First-principles data

Task: estimate the harmonic transition-state theory on rev-vdW-DF2 result for the reaction Ru(cymene)(chd)* → Ru(chd)* + cymene* on Ru(0001) precovered with 0.6 cymene per nm² (1.59 nm² cell, chd: 1,3-cyclohexadiene, cymene: p-cymene) (remark: this method missed its lab check on clean surfaces' barriers; the barrier may be too high, as the path starts above the reactants' lowest state; any barrier to entering the layer is left out; may be too fast, as any rise to the separated fragments isn't counted).
Answer: log10 γ (reaction probability per gas-phase collision with the surface, no blocking by the layer, 300 °C) -0.3

Task: estimate the harmonic transition-state theory on RPBE//rev-vdW-DF2 result for the elementary step MoOCl₄* → MoCl₄* + O* on Cl-covered Mo(110) with 8.0 preadsorbed Cl atoms per nm² (1.12 nm² cell) (remark: the layer rearranges into a higher form than its reference, and a lower one may exist; any barrier to entering the layer is left out; may be too fast, as any rise to the separated fragments isn't counted).
Answer: log10 γ (reaction probability per gas-phase collision with the surface, no blocking by the layer, 300 °C) -12.6

Q: What does harmonic transition-state theory on RPBE//rev-vdW-DF2 give for the loss of one H atom from adsorbed CH₃CH(CH₃)OH to the Rh(111) surface, leaving CH₃C(CH₃)OH* and H*, at a CO precoverage of 9.9 per nm² (1.01 nm² cell) (remark: the barrier may be too low, as DFT didn't follow the whole path; any barrier to entering the layer is left out; may be too fast, as any rise to the separated fragments isn't counted)?
A: The log10 γ (reaction probability per gas-phase collision with the surface, no blocking by the layer, 300 °C) is -20.2.